Calculated properties

Formula & Symmetry & Functional & Remark & Mixing energy relative to BaSrTi$_{2}$O$_{6}$ and BaSrHf$_{2}$O$_{6}$ in the Fm-3m structure [meV/atom] \\
\hline
BaSrHfTiO$_{6}$ & F-43m & PBE+U & doubtful: it includes the strain energy of another functional's geometry & -1.915 \\